Simulation summary

[PBEsol] C15 Fe₂Zr (Fd3̄m), point defect V(Zr)⁰, 24-site supercell, μ_Fe at the Fe-rich limit: formation energy E_f = 2.11 eV
[r2SCAN+D3(BJ)] ZrScPSe (R3m), point defect Seᵢ⁰, 52-atom simulation cell: electronic density of states near the Fermi level (within about 0.4 eV) = 0.342 states/eV per atom
[PBEsol] Sc₅SiSe₄ (I4/m): electronic density of states near the Fermi level (within about 0.4 eV) = 0.473 states/eV per atom
[r2SCAN] geikielite (TiMgO₃) (R3̄), point defect In(Ti), on 1 of 8 sublattice sites: net spin magnetization integrated over the cell = 1 μB, largest single-site spin moment (m_max) = 0.163 μB
[rev-vdW-DF2] Y₃AsS₂ (Immm) (remark: doubtful: it includes the strain energy of another functional's geometry): ΔH_f = -2.04 eV/atom
[PBEsol0] Ga₂InSe₃ (C2/m): theoretical E_g = 2.41 eV
[PBEsol] Al₈Cu₃Ag₂ (Cmmm), (110) facet, film 6.8 angstroms in thickness: theoretical E_g = 0.00 eV
[r2SCAN+SOC] CaPtAs (P-6m2), (11-20) surface, 8.4 Å film: work function = 3.90 eV
[r2SCAN+D3(BJ)] In₂Zn₂S₅ (R3m): ΔH_f = -0.85 eV/atom
[rev-vdW-DF2] Sn₂AuPd₈ (Immm), (001) facet, film 6.0 angstroms in thickness: work function = 5.11 eV
[PET-MAD-S 1.6 (machine-learned potential)] Zr4RuN2 (Cmcm), S substituting for N, 1 in 8: ΔE_sub = 0.96 eV
[PBEsol] Cu₂NiCo₂ (R3̄m): lowest optical phonon frequency at Γ (imaginary shown as negative) = 83.40 cm-1